CsRbCd2As2 [P4mm]
functional: r2SCAN meta-GGA
softest optical mode frequency at q = 0 (negative if unstable): 55.40 cm^-1
lattice thermal conductivity at 300 K, averaged over x, y and z: 1.530 W/m-K
κ_lat ⊥ c at 300 K: 2.009 W/m-K
directionally averaged lattice thermal conductivity at 300 K without isotope scattering: 1.534 W/m-K

hexagonal InFeO3, at 6 GPa
functional: DFT (PBEsol)
remark: not the ground state; doubtful
softest optical mode frequency at q = 0 (negative if unstable): 82.61 cm^-1

BaSF6 [C2]
functional: DFT (PBEsol)
softest optical mode frequency at q = 0 (negative if unstable): 49.38 cm^-1
mean clamped-ion dielectric constant: 2.428
long-wavelength index of refraction (isotropic average): 1.558

TeAsBr [P3m1]
functional: HSE06+D3
softest optical mode frequency at q = 0 (negative if unstable): 71.99 cm^-1

Ti6PtAl2 [P-62m]
functional: r2SCAN meta-GGA
softest optical mode frequency at q = 0 (negative if unstable): 112.0 cm^-1

NbPtS3Se [P3m1]
functional: r2SCAN+rVV10
softest optical mode frequency at q = 0 (negative if unstable): 30.04 cm^-1

ReVB2 [Amm2]
functional: HSEsol
softest optical mode frequency at q = 0 (negative if unstable): 244.8 cm^-1

In2Al2NP3 [Pmm2], +1.5% uniaxial strain along [010]
functional: HSE06 hybrid DFT
softest optical mode frequency at q = 0 (negative if unstable): 72.62 cm^-1

baddeleyite-type TaNO, +2% biaxial strain in the (001) plane
functional: r2SCAN meta-GGA
softest optical mode frequency at q = 0 (negative if unstable): 116.6 cm^-1
mean clamped-ion dielectric constant: 7.890
long-wavelength index of refraction (isotropic average): 2.809

Sn2As2Te5 [Cm]
functional: DFT (PBEsol)
softest optical mode frequency at q = 0 (negative if unstable): -46.89 cm^-1

ZrNiCuAl [F-43m], +1.5% biaxial strain in the (001) plane
functional: r2SCAN meta-GGA
softest optical mode frequency at q = 0 (negative if unstable): 115.4 cm^-1

HgBe4STe4 [R3m]
functional: DFT (PBEsol)
softest optical mode frequency at q = 0 (negative if unstable): 19.89 cm^-1

α-TiPd, +2.4% biaxial strain in the (100) plane, other dimensions held
functional: BEEF-vdW
softest optical mode frequency at q = 0 (negative if unstable): 63.84 cm^-1

Mg3BN3 [P4/mmm], at 4 GPa
functional: r2SCAN meta-GGA
softest optical mode frequency at q = 0 (negative if unstable): 151.5 cm^-1
lattice thermal conductivity at 300 K, averaged over x, y and z: 22.39 W/m-K
κ_lat ⊥ c at 300 K: 25.65 W/m-K
κL along the c axis at 300 K: 15.87 W/m-K
directionally averaged lattice thermal conductivity at 300 K without isotope scattering: 23.26 W/m-K

LaPt4Al3 [R-3m], +0.75% biaxial strain in the (11-20) plane
functional: HSE06 hybrid DFT
softest optical mode frequency at q = 0 (negative if unstable): 65.71 cm^-1

CaClI [C2/m], +3% uniaxial strain along [001]
functional: HSE06+D3
softest optical mode frequency at q = 0 (negative if unstable): 44.40 cm^-1